First-principles data

1. V6RhSi [Pm-3], Ga substituting for Si, 1 in 4: r²SCAN lattice constant a 4.721 Å, mean distance from the doped site to its 12 nearest neighbours 2.677 Å, change in volume per atom 0.543 %
2. V5W4Ru, (101) film, about 9 Å thick ({510} on the underlying cubic axes), with Nb for the outermost V: r²SCAN work function 3.8 eV
3. Hf2TiTe6 [No. 148], 2D sheet, 1-layer slab: r²SCAN+D3(BJ)-ATM+SOC (remark: doubtful) work function 4.8 eV
4. Ba2CuAg3O4 [No. 12]: r²SCAN volume 18 Å³/atom
5. Hf2ZrS3Se3 [No. 8]: BEEF-vdW hole mass (harmonic mean over directions) 0.290 m_e
6. (110) La3AgO6 surface [No. 10], 6.4 Å thin film: GGA-PBEsol surface energy 0.7 J/m2
7. L12 NbRu3, Sc_Ru, substitution level 1/24: GGA-PBEsol density of states within about 0.4 eV of the Fermi level 1.091 states/eV per atom
8. (0001) Au surface [No. 166], 7.1 Å thin film: GGA-PBEsol surface energy 0.9 J/m2; vs observed: Au (fcc, Fm-3m): mean surface energy = 1.4 J/m² (solid surface tension)
9. Rb2CrCl4 [I4/mmm], (100) surface, 7.4 Å film: HSE largest spin moment on one atom 3.624 μB
10. SrReF6 [No. 225]: HISS theoretical band gap 5.2 eV
11. SnGe2C [No. 187], C_i (q = 0), 32-atom supercell: rVV10 (remark: doubtful: the moment doesn't fit the electron count, so bands are partly filled on this k-mesh) net spin moment of the cell 0.750 μB, largest spin moment on one atom 0.201 μB
12. Cr12PdRh3 [No. 202]: PET-OMat-S (machine-learned potential) bulk modulus 203 GPa
13. U3PdPt2In3 [No. 174]: HSE (remark: doubtful: it includes the strain energy of another functional's geometry) formation energy -0.9 eV/atom
14. SiC [No. 156], Cl_C (site 2 of 5), substitution level 1/20: GGA-PBEsol (remark: doubtful: the cell, or its vacuum, may be too small for this result) substitution energy 3.9 eV
15. ordered Rb0.25K0.75InSbH [No. 160]: GGA-PBEsol formation energy -0.3 eV/atom
16. MnRu2As [Fm-3m], neutral Ru-on-Mn antisite, 32-atom cell: PBEsol+DMFT largest lasting moment of a d shell in the paramagnet 3.572 μB, largest instantaneous moment of a d shell 3.727 μB
17. Ga5NP4 [No. 82]: MACE-MPA-0+D3(BJ) (machine-learned potential) formation energy -0.4 eV/atom
18. Y2ScGa6 [P6/mmm], (10-10) surface, 12.7 Å film: GGA-PBEsol work function 4.2 eV
19. SnZn2Sb2 [No. 108]: HSE (remark: doubtful) density of states within about 0.2 eV of the Fermi level 0.172 states/eV per atom
20. NpCu2Ge2 [I4/mmm], (100) surface, 8.0 Å film: r²SCAN (remark: doubtful: the cells may be in different spin or electronic states, so their differences needn't come from the stated change) surface energy 1.3 J/m2
21. NbRhSi [No. 62], Pt_Rh, substitution level 1/8: GAM (remark: doubtful: it includes the strain energy of another functional's geometry) substitution energy 0.3 eV
22. AuZn [P213], neutral H interstitial, 32-atom cell: r²SCAN largest shift of a host atom 0.100 Å
23. (10-10) Sc3RuAl3Sn2 surface [No. 189], 6.0 Å thin film: GGA-PBEsol density of states within about 0.2 eV of the Fermi level 0.787 states/eV per atom
24. ErCu2In [Fm-3m], (110) surface, 4.6 Å film: GGA-PBEsol density of states within about 0.2 eV of the Fermi level 2.360 states/eV per atom, spin polarisation near the Fermi level -76.78 %, largest spin moment on one atom 2.389 μB